| compound | symmetry | system | method | remark | result |
|---|---|---|---|---|---|
| Hf3Al2B4 | R32 | +0.8% uniaxial strain along [1-100] | r2SCAN meta-GGA | - | N(E) within ~0.2 eV of EF 0.126 states/eV per atom; E_strain 0.747 meV per atom; σ (uniaxial, tension positive) 2.353 GPa |
| Mn-Nb-Al compound MnNbAl | P63/mmc, #194 | on the lattice of TiNbAl | DFT-LDA | doubtful | N(E) within ~0.2 eV of EF 0.842 states/eV per atom |
| calcium aluminum germanide Ca2Al3Ge | P-6m2, #187 | - | revTPSS | - | N(E) within ~0.2 eV of EF 0.478 states/eV per atom |
| ordered TaSi1.5Ge0.5C2 | I-4m2, #119 | -3% biaxial strain in the (110) plane | DFT-LDA | - | N(E) within ~0.2 eV of EF 0.535 states/eV per atom |
| lanthanum nickel iodide La2Ni2I | P-6m2, #187 | - | HISS | - | N(E) within ~0.2 eV of EF 0.494 states/eV per atom |
| Al4PN2Sb | P-4m2, #115 | - | r2SCAN-L | - | N(E) within ~0.2 eV of EF 0.209 states/eV per atom |
| Lu-Sn compound Lu2Sn | P63/mmc, #194 | - | r2SCAN+SOC | - | N(E) within ~0.2 eV of EF 1.141 states/eV per atom |
| CaPdAlSi2 | I-4m2 | +2.4% biaxial strain in the (100) plane | DFT (PBEsol) | - | N(E) within ~0.2 eV of EF 0.220 states/eV per atom; E_strain 12.01 meV per atom; average in-plane stress (tensile positive) 4.559 GPa |
| zirconium telluride Zr3Te2 | I4/mmm, #139 | - | optPBE-vdW | - | N(E) within ~0.2 eV of EF 0.627 states/eV per atom; Hill shear modulus 28.90 GPa; Young's modulus (Voigt–Reuss–Hill average) 70.10 GPa; c11 123.7 GPa; c12 64.19 GPa; c13 12.90 GPa |
| Pt-Co-Al compound Pt2CoAl3 | P4/mmm, #123 | +0.75% uniaxial strain along [110] | HSE06 hybrid DFT | - | N(E) within ~0.2 eV of EF 0.232 states/eV per atom; E_strain 0.389 meV per atom; σ (uniaxial, tension positive) 1.597 GPa |
| Ti2CoAl | F-43m | - | DFT-LDA | - | N(E) within ~0.2 eV of EF 1.068 states/eV per atom; ⟨vF⟩ 1.450 10⁵ m/s; spin polarization ratio near the Fermi energy 90.62 %; highest spin moment of any atom 1.366 μB |
| Ca-Li compound CaLi | Pm-3m, #221 | - | GW (G₀W₀@PBEsol) | - | N(E) within ~0.2 eV of EF 0.779 states/eV per atom; ⟨vF⟩ 6.537 10⁵ m/s |
| Ti-V compound Ti2V | Cmcm, #63 | - | DFT (PBEsol) | - | N(E) within ~0.2 eV of EF 1.356 states/eV per atom |
| In2GeO | I-42d, #122 | - | HSE06 hybrid DFT | - | N(E) within ~0.2 eV of EF 0.076 states/eV per atom; Hill shear modulus 20.04 GPa; Young's modulus (Voigt–Reuss–Hill average) 54.92 GPa; c11 77.82 GPa; c12 66.34 GPa; c13 61.53 GPa |
| ordered Cd0.5Zn0.5GeBi2 | I-4, #82 | -4.5% biaxial strain in the (001) plane | PBEsol+D3(BJ) | - | N(E) within ~0.2 eV of EF 0.142 states/eV per atom |
| NbMo7 | Cmmm | - | HISS | - | N(E) within ~0.2 eV of EF 0.412 states/eV per atom |
| Si5C | I-4m2, #119 | at 5 GPa | GFN1-xTB (tight binding) | - | N(E) within ~0.2 eV of EF 0.071 states/eV per atom |
| NbAuAl2 | P4/mmm | -1% biaxial strain in the (100) plane | DFT (PBEsol) | - | N(E) within ~0.2 eV of EF 0.358 states/eV per atom; ⟨vF⟩ 4.761 10⁵ m/s; E_strain 2.347 meV per atom; average in-plane stress (tensile positive) -2.330 GPa |
| Mo-Al compound MoAl | P63/mmc, #194 | - | r2SCAN meta-GGA | - | N(E) within ~0.2 eV of EF 0.609 states/eV per atom; ⟨vF⟩ 6.259 10⁵ m/s; polarization-averaged intraband plasma energy 6.778 eV; basal-plane Drude plasma energy ħω_p 6.527 eV; free-carrier plasma energy in the c direction 7.255 eV; direction-averaged ρλ 7.240 10⁻¹⁶ Ω m² |
| Ti-Mo-Al compound Ti3Mo3Al2 | Pmm2, #25 | - | HSE06 hybrid DFT | - | N(E) within ~0.2 eV of EF 0.949 states/eV per atom |
| In2GaTe2Se | P-3m1, #164 | +3% biaxial strain in the (11-20) plane, other dimensions held | r2SCAN+SOC | doubtful | N(E) within ~0.2 eV of EF 0.426 states/eV per atom |
| Ta-Cr-Ir compound Ta2CrIr | P4/mmm, #123 | at 4 GPa | TPSS | - | N(E) within ~0.2 eV of EF 0.673 states/eV per atom; ⟨vF⟩ 3.880 10⁵ m/s |
| Au-Cu compound Au2Cu3 | R-3m, #166 | - | AM05+SOC | - | N(E) within ~0.2 eV of EF 0.316 states/eV per atom |
| Ti-Rh-Ag compound Ti4RhAg | P4/mmm, #123 | - | mBEEF | - | N(E) within ~0.2 eV of EF 0.542 states/eV per atom |